DFT results

| crystal | space group | case | functional | remark | ρ$_{ab}$ (phonon-limited, 300 K) [μΩ-cm] | phonon-limited resistivity along the c axis at room temperature [μΩ-cm] | λ | electronic mean free path at room temperature [nm] | measured |
|---|---|---|---|---|---|---|---|---|---|
| Ti$_3$Mo$_2$Ni | P4/mmm, tetragonal | - | r2SCAN | - | 29.95 | 59.33 | 0.887 | 2.384 | - |
| LaNiAl | P-62m | - | PBEsol | - | 91.56 | 47.20 | 0.530 | 2.900 | - |
| Ti$_2$AlN | P6$_3$/mmc, hexagonal | - | r2SCAN | - | 16.21 | 24.35 | 0.281 | 8.132 | resistivity = 35.002 μΩ cm (MAX phase, polycrystal, conductivity of a pellet), resistivity = 25 μΩ cm (ceramic) |
| BaCu$_2$InS$_4$ | I$\bar{4}$2m, tetragonal | - | PBEsol | doubtful | 116.9 | 647.9 | 0.727 | 2.411 | - |
| SrAuPtSi$_2$ | I$\bar{4}$m2, tetragonal | on the lattice of SrAuCuSi2 | PBEsol | - | 32.89 | 21.34 | 0.629 | 5.423 | - |
| Y$_2$RuAl | P4/mmm, tetragonal | - | r2SCAN | - | 18.47 | 15.88 | 0.318 | 9.297 | - |
| HfTiWPd | P4mm, tetragonal | on the lattice of HfTiNbPd | PBEsol | - | 17.36 | 28.04 | 0.383 | 6.637 | - |
| Ti$_5$Cu$_3$ | P4/mmm, tetragonal | - | r2SCAN | - | 38.58 | 49.09 | 0.530 | 4.752 | - |